- amorphous HfO₂ with 6.7 OH/nm², reaction Ti(NMe2)4 → Ti(NMe2)3* + NMe2* (Ti(NMe2)4 = tetrakis(dimethylamido)titanium), slab cell with a surface area of 1.19 nm²: optB88-vdW//r2SCAN+rVV10 (remark: r2SCAN+rVV10 missed its lab check on barriers; a lower path may exist; one patch of a glass that a learned potential made) E_TS relative to the separated reactants -0.66 eV
- ionization equilibrium C₄H₇NO₄ ⇌ H⁺ + C₄H₆NO₄⁻ (aqueous), ligand, in any protonation state: L-aspartate: ωB97M-V/SMD//B3LYP-D4 with 12 explicit outer waters plus a DLPNO-CCSD(T) correction found without them (remark: the method's mean absolute error on like measurements is 1.0 log units) −log₁₀ K_a (T = 25 °C) 4.4
- gas-phase reaction SnCl(OH)3 → Sn(OH)3 + Cl: ωB97M-V//PBE0-D3(BJ) bond dissociation energy at 298 K (as an enthalpy) 366.2 kJ/mol, reaction Gibbs free energy at 298 K and 1 bar 327 kJ/mol, reaction Gibbs free energy at 500 K and 1 bar 302 kJ/mol, reaction Gibbs free energy at 700 K and 1 bar 276 kJ/mol
- wurtzite AlN with Y on 25% of the cation sites, with the dopants filling whole columns along c, stress-free, Al36Y12N48 cell, single domain: LDA (remark: not checked against measurements) elastic tensor component C11 274 GPa, elastic tensor component C12 140 GPa, elastic tensor component C13 111 GPa, elastic tensor component C33 272 GPa, elastic tensor component C44 86 GPa